First-principles data

With r2SCAN+rVV10, we obtain for a tetragonal PdHg(110)/hexagonal WC(10-11) stack a work of separation of 2.97 J/m^2, a shortest distance across the interface of 2.21 Å and a contact potential difference Φ(PdHg) − Φ(WC) of 0.223 eV.

With r2SCAN+rVV10, we obtain for a cubic Ni$_{3}$Ge(110)/orthorhombic Sr$_{3}$GeO(100) stack (remark: this method failed a lab check: work of separation) a work of separation of 2.06 J/m^2.

Calculations on a tetragonal Nb$_{5}$Se$_{4}$(110)/cubic Cu(111) stack, coincidence cell 4 with r2SCAN+rVV10 yield a work of separation of 1.70 J/m^2, a shortest distance across the interface of 2.43 Å and a contact potential difference Φ(Nb$_{5}$Se$_{4}$) − Φ(Cu) of -1.14 eV.

Calculations on a cubic Nb$_{3}$Pt(100)/cubic TaN(100) stack with r2SCAN+rVV10 yield a work of separation of 3.36 J/m^2, a shortest distance across the interface of 2.20 Å and a contact potential difference Φ(Nb$_{3}$Pt) − Φ(TaN) of 1.49 eV.